DFT results

According to ωB97M-V/SMD//B3LYP-D4 with no outer waters, [Pd(C2H8N2)(OH)(H2O)]⁺ in aqueous solution (square planar, singlet, ligand bound by 2 amine N; ligand, in any protonation state: ethylenediamine) has an intrinsic atomic orbital charge on Pd of 0.90 e, an intrinsic atomic orbital charge on the ethylenediamine ligand of 0.60 e, an intrinsic atomic orbital charge on the water ligand of 0.16 e, an intrinsic atomic orbital charge on the hydroxide ligand of -0.66 e and an intrinsic atomic orbital charge on the most positive H of 0.443 e.